DFT results

splitting of the Sn–N bond of Sn(OH)3-NHSn(OH)3 (a molecular model of the oxidised surface of tin nitride) on reaction with H3PO4 in water, microsolvated by 3 extra waters, 1 mol/L etchant, metal binds the entering ligand first
functional: r2SCAN-D4/SMD//B3LYP-D4
remark: this method missed its lab check; the change with temperature is unreliable; rough, as its top isn't a saddle; the metal has fewer neighbors than in many solids, so may react far more easily than its film; the metal may hold too few waters; ωB97M-V's barriers on metals are below measured ones; forms with a further bridge, which can be much lower, were left out
log10 k (Eyring, per bond, k in s⁻¹, 80 °C, 1 M etchant): 3.5
log10 k (Eyring, per bond, k in s⁻¹, 160 °C, 1 M etchant): 5.4

attack of OH⁻ on Si(OH)F2-CH2SiH3 (a cluster representing SiC or SiCO) with Si–C cleavage in water, extra explicit waters: 3, etchant: 1 M, mechanism: associative
functional: r2SCAN-D4/SMD//B3LYP-D4
remark: this method missed its lab check; the change with temperature is unreliable
log10 k (Eyring, per bond, k in s⁻¹, 80 °C, 1 M etchant): -4.5

reaction of HF2⁻(aq) with the silicon nitride model cage Si4(NH)6 that breaks the Si–N bond of SiF-NH at one corner (remaining corners terminated with H), extra explicit waters: 3, etchant: 1 M, mechanism: associative
functional: LC-ωPBE-D3(BJ)/SMD//B3LYP-D4
remark: this method missed its lab check; the change with temperature is unreliable; ωB97M-V's Si-N barriers are far below those from measured etch rates
log10 k (Eyring, per bond, k in s⁻¹, 80 °C, 1 M etchant): 6.2

hydrolytic cleavage by H3O⁺(aq) of the Si–O bond in Si(NHSiH3)(OSiH3)(OH)-OSiH3 (a molecular model of SiO_xN_y), extra explicit waters: 3, etchant: 1 M, mechanism: associative
functional: ωB97M-V/C-PCM//B3LYP-D4
remark: this method missed its lab check; the change with temperature is unreliable
log10 k (Eyring, per bond, k in s⁻¹, 80 °C, 1 M etchant): 3.4
log10 k (Eyring, per bond, k in s⁻¹, 160 °C, 1 M etchant): 3.1

cleavage of the Si–N bond by aqueous HF2⁻ in the Si(CH3)(NH2)2-NHSiH3 cluster model of SiCN, extra explicit waters: 3, etchant: 1 M, mechanism: associative
functional: ωB97M-V/C-PCM//B3LYP-D4
remark: this method missed its lab check; the change with temperature is unreliable; probably overstates the barrier, as another protonated group would leave first; ωB97M-V's Si-N barriers are far below those from measured etch rates
log10 k (Eyring, per bond, k in s⁻¹, 80 °C, 1 M etchant): 1.8

acid hydrolysis of the Si–O bond in the SiO2 cluster model SiF3-OSi(OH)2F by aqueous H3O⁺, extra explicit waters: 3, etchant: 1 M, mechanism: associative
functional: r2SCAN-D4/SMD//B3LYP-D4
remark: this method missed its lab check; the change with temperature is unreliable; probably too high, as the hydronium must stay beside the bond
log10 k (Eyring, per bond, k in s⁻¹, 80 °C, 1 M etchant): 1.8
log10 k (Eyring, per bond, k in s⁻¹, 160 °C, 1 M etchant): 1.8

aqueous cleavage of the Si-O bond of SiH-O at a corner of the cage Si4O6, whose other corners bear H (a cluster model of hydrogen silsesquioxane) by water, 3 additional explicit water molecules, pure water, associative mechanism
functional: LC-ωPBE-D3(BJ)/SMD//B3LYP-D4
remark: this method missed its lab check; the change with temperature is unreliable
log10(k_Eyring/s⁻¹) per bond at 80 °C in pure water: 4.3
log10(k_Eyring/s⁻¹) per bond at 160 °C in pure water: 4.3

Ge–Ge bond scission by HF2⁻ in water for the germanium model cluster GeH2(GeH3)–GeH3, reactants plus 3 explicit H2O, etchant conc. 1 M, direct non-adduct route
functional: r2SCAN-D4/SMD//B3LYP-D4
remark: this method missed its lab check; the change with temperature is unreliable; a lower path may exist; ωB97M-V's barriers for Ge and SiGe are far above those from measured etch rates
log10 k (Eyring, per bond, k in s⁻¹, 80 °C, 1 M etchant): -9.8

oxidation of the Ge–Si bond in Ge(SiH3)(OH)2-SiH3 (a cluster model of SiGe) by aqueous H2O2 in the presence of F⁻, 3 more explicit waters, c(etchant) = 1 mol/L, etchant preassembled, oxidation in multiple steps
functional: LC-ωPBE-D3(BJ)/SMD//B3LYP-D4
remark: this method missed its lab check; the change with temperature is unreliable; ωB97M-V's barriers for Ge and SiGe are far above those from measured etch rates
log10(k_Eyring/s⁻¹) per bond at 80 °C with 1 mol/L pre-associated etchant: -4.7

Si–O bond cleavage in Si(OSiH3)F2-OSiH3 (SiO2 cluster model) by two HF molecules in aqueous solution, 3 additional explicit water molecules, 1 M preassociated etchant, associative pathway
functional: r2SCAN-D4/SMD//B3LYP-D4
remark: this method missed its lab check; the change with temperature is unreliable
log10(k_Eyring/s⁻¹) per bond at 80 °C with 1 mol/L pre-associated etchant: 4.1

Si-C bond breaking by NH2O⁻ in the water-solvated Si(OH)3-CH3 cluster model of a low-permittivity organosilicate, extra explicit waters: 3, etchant: 1 M, mechanism: associative
functional: r2SCAN-D4/SMD//B3LYP-D4
remark: this method missed its lab check; the change with temperature is unreliable; B3LYP-D4 and ωB97M-V disagree, so the saddle may be misplaced
log10 k (Eyring, per bond, k in s⁻¹, 80 °C, 1 M etchant): -7.5

aqueous cleavage of the Al-F bond of AlF2(H2O)3-F by F⁻, microsolvated by 3 extra waters, 1 mol/L etchant, metal binds the entering ligand first
functional: PBE0-D3(BJ)/SMD//B3LYP-D4
remark: this method missed its lab check; the change with temperature is unreliable; ωB97M-V's barriers on metals are below measured ones
log10 k (Eyring, per bond, k in s⁻¹, 80 °C, 1 M etchant): 5.6

aqueous cleavage of the Si-O bond of Si(OH)2-O in the ring Si(OH)2O(Si(OH)2O)3 (a cluster model of SiO2) by HF2⁻, extra explicit waters: 3, etchant: 1 M, mechanism: associative
functional: r2SCAN-D4/SMD//B3LYP-D4
remark: this method missed its lab check; the change with temperature is unreliable
log10 k (Eyring, per bond, k in s⁻¹, 80 °C, 1 M etchant): 5.7

Si–Ge bond-breaking step in the wet etching of SiGe (modeled by the Si(GeH3)(OH)2-GeH3 cluster) by aqueous HF with HCl, 3 additional explicit water molecules, 1 M preassociated etchant, associative pathway
functional: PBE0-D3(BJ)/SMD//B3LYP-D4
remark: this method missed its lab check; the change with temperature is unreliable; ωB97M-V's barriers for Ge and SiGe are far above those from measured etch rates
log10(k_Eyring/s⁻¹) per bond at 80 °C with 1 mol/L pre-associated etchant: 0.2

SiH2-Si + OH⁻ reaction in water (Si–Si cleavage, (100)-like edge of the H-capped Si10 cage), extra explicit waters: 3, etchant: 1 M, mechanism: associative
functional: ωB97M-V/C-PCM//B3LYP-D4
remark: this method missed its lab check; the change with temperature is unreliable
log10 k (Eyring, per bond, k in s⁻¹, 80 °C, 1 M etchant): 4.5

aqueous HF + H3O⁺ etch step on an oxidized Ti nitride surface (cluster Ti(OH)3-NH2, Ti-N bond broken), 3 extra explicit H2O, [preassociated etchant] = 1 M, via initial coordination of the entering group to the metal
functional: ωB97M-V/C-PCM//B3LYP-D4
remark: this method missed its lab check; the change with temperature is unreliable; the metal has fewer neighbors than in many solids, so may react far more easily than its film; the metal may hold too few waters; ωB97M-V's barriers on metals are below measured ones
log10(k_Eyring/s⁻¹) per bond at 80 °C with 1 mol/L pre-associated etchant: 6.1

Si–O bond cleavage in Si(OH)3-OSiH3 (SiO2 cluster model) by two HF molecules in aqueous solution, 3 additional explicit water molecules, 1 M preassociated etchant, associative pathway
functional: r2SCAN-D4/SMD//B3LYP-D4
remark: this method missed its lab check; the change with temperature is unreliable
log10(k_Eyring/s⁻¹) per bond at 80 °C with 1 mol/L pre-associated etchant: 3.5

cleavage of the Ga–N bond by aqueous H2PO4⁻ in the Ga(OH)2(H2O)-NHGa(OH)2(H2O) cluster model of GaN, microsolvated by 3 extra waters, 1 mol/L etchant, metal binds the entering ligand first
functional: PBE0-D3(BJ)/SMD//B3LYP-D4
remark: this method missed its lab check; the change with temperature is unreliable; the metal has fewer neighbors than in many solids, so may react far more easily than its film; the metal may hold too few waters; ωB97M-V's barriers on metals are below measured ones; forms with a further bridge, which can be much lower, were left out
log10 k (Eyring, per bond, k in s⁻¹, 80 °C, 1 M etchant): 3.5
log10 k (Eyring, per bond, k in s⁻¹, 160 °C, 1 M etchant): 5.1

the aqueous cleavage of the Ga-O bond of [Ga(OH)3-OSi(OH)3]⁻ (a cluster model of a silicate of Ga) by HF2⁻, 3 further explicit waters, etchant at 1 mol/L, a path on which the metal first binds the new group
functional: PBE0-D3(BJ)/SMD//B3LYP-D4
remark: this method missed its lab check; the change with temperature is unreliable; continuum solvation is poor at so high a charge; the metal has fewer neighbors than in many solids, so may react far more easily than its film; the metal may hold too few waters; ωB97M-V's barriers on metals are below measured ones; forms with a further bridge, which can be much lower, were left out
log10 k (Eyring, per bond, k in s⁻¹, 80 °C, 1 M etchant): 5.9

F⁻-induced Si–Si bond scission in the silicon model cluster Si(OH)3–SiH2OH in water, extra explicit waters: 3, etchant: 1 M, mechanism: associative
functional: DLPNO-CCSD(T)/CBS//B3LYP-D4 plus ωB97M-V/SMD solvation
remark: this method missed its lab check; the change with temperature is unreliable; a lower path may exist
log10 k (Eyring, per bond, k in s⁻¹, 80 °C, 1 M etchant): 1.7

aqueous-phase hydrolysis of the Ga-Sb linkage by water in the Ga(OH)2(H2O)-SbH2 cluster representing GaSb, hydrolysis in pure water, 3 additional explicit water molecules
functional: PBE0-D3(BJ)/SMD//B3LYP-D4
remark: this method missed its lab check; the change with temperature is unreliable; the metal has fewer neighbors than in many solids, so may react far more easily than its film; the metal may hold too few waters; ωB97M-V's barriers on metals are below measured ones
log10(k_Eyring/s⁻¹) per bond at 80 °C in pure water: -1.3
log10(k_Eyring/s⁻¹) per bond at 160 °C in pure water: -0.2

cleavage of the Sn–O bond of the tin silicate cluster model Sn(OH)3-OSi(OH)3 by OH⁻ in water, explicit solvation by 3 extra waters, 1 molar etchant, hydrolytic mechanism
functional: LC-ωPBE-D3(BJ)/SMD//B3LYP-D4
remark: this method missed its lab check; the change with temperature is unreliable; rough, as its top isn't a saddle; the metal has fewer neighbors than in many solids, so may react far more easily than its film; the metal may hold too few waters; ωB97M-V's barriers on metals are below measured ones; forms with a further bridge, which can be much lower, were left out
log10 k (Eyring, per bond, k in s⁻¹, 80 °C, 1 M etchant): 7.1

F⁻-mediated splitting of Si(OH)F2-OSiH3 (SiO2 model cluster) at its Si–O bond under aqueous conditions, extra explicit waters: 6, etchant: 1 M, mechanism: associative
functional: ωB97M-V/C-PCM//B3LYP-D4
remark: this method missed its lab check; the change with temperature is unreliable
log10 k (Eyring, per bond, k in s⁻¹, 80 °C, 1 M etchant): 4.3

wet-etch step in which HF in water breaks the Si-N bond of the SiCN cluster model Si(NH2)3-NHSi(CH3)3, extra explicit waters: 3, etchant: 1 M, mechanism: associative
functional: r2SCAN-D4/SMD//B3LYP-D4
remark: this method missed its lab check; the change with temperature is unreliable; probably overstates the barrier, as another protonated group would leave first; ωB97M-V's Si-N barriers are far below those from measured etch rates
log10 k (Eyring, per bond, k in s⁻¹, 80 °C, 1 M etchant): 6.2